Computed values

According to DFT-PBEsol, the [011]-oriented step edge on the aluminum-terminated (100) face of NiAl (nickel monoaluminide) (space group Pm-3m) (unreconstructed, one layer high, from the vicinal (5 -1 1) surface with terraces 10.1 Å wide, lowest-energy edge termination in PBEsol at midway chemical potentials, whose least coordinated atom is Al with 7 neighbours, with 1 fewer Al atom per period than the crystal and its terraces would have, mean over the Al atoms with 9 neighbours within 2.98 Å) has an atomic shift from the bulk-truncated position perpendicular to the vicinal plane (positive toward the vacuum) of -0.07 angstrom and an average change from bulk in the lengths of bonds to neighboring atoms of -0.9 %.

According to transition-state theory on ωB97M(2)//PBE0-D3(BJ), the gas-phase reaction P(OtBu)3 → P(OH)(OtBu)2 + Me2C=CH2 (remark: not checked against measurements) has a log10[k∞(200 °C)/s⁻¹] of -9.8, a log10[k∞(300 °C)/s⁻¹] of -5.7 and a log10[k∞(400 °C)/s⁻¹] of -2.7.

According to rev-vdW-DF2, the reaction NbH2Cp2* → NbH2(Cp)* + (Cp)* on Si-terminated NbSi2(10-12) (remark: a much lower path may exist; the saddle is mainly another motion than the bond's breaking) has a TS Nb···C distance (bond cleavage) of 2.17 angstrom, a TS imaginary mode frequency with a frozen slab (absolute value) of 61 cm-1, a q_ads(TS), net Bader charge of -0.75 e and a ZPE correction to the forward barrier of -0.15 eV.

According to PBE0-D3(BJ)//ωB97X-D3(BJ), the gas-phase protolysis Co(acac)2 + HCl → Co(acac)Cl + Hacac (Hacac: acetylacetone (enol), acac: acetylacetonate) (remark: the same calculation in ωB97M-V missed its lab check on activation energies; the saddle lies below the separated products) has a quartet-path enthalpy barrier at 298 K measured from the separated reactants of -0.4 kJ mol⁻¹.